Crystal	Symmetry	System	Functional	Remark	Result
MgZnO2	Pmc21, No. 26	Cl dopant on an O site (ClO), an ordered alloy, on the 2a site with 2 Mg + 2 Zn neighbours at a mean 1.98 Å, with the pure elements as reservoirs	DFT-HSE06	not checked against measurements	formation energy with Fermi level in mid gap 1.16 eV; most stable charge with Fermi level in mid gap 1 e; formation energy with Fermi level at valence band top (charge +1) -0.77 eV
monoclinic As2Se3	P21/c	Pb on As's site, on the 4e site with 3 Se neighbours at a mean 2.43 Å, with the pure elements as reservoirs	rev-vdW-DF2 with HSE06 band edges	not checked against measurements	formation energy with Fermi level in mid gap -0.22 eV; most stable charge with Fermi level in mid gap -1 e
zinc orthostannate	P4122, No. 91	As interstitial (As_i), with the pure elements as reservoirs	r2SCAN with HSE06 band edges	a lower state may be missing; an unsure finite-size correction; not checked against measurements	formation energy with Fermi level in mid gap 1.46 eV; most stable charge with Fermi level in mid gap 3 e
tetragonal perovskite lead titanate	-	Er dopant on a Ti site (ErTi), with the pure elements as reservoirs	r2SCAN with HSE06 band edges	the guest's 4f shell is frozen; not checked against measurements	formation energy with Fermi level in mid gap 0.38 eV; most stable charge with Fermi level in mid gap -1 e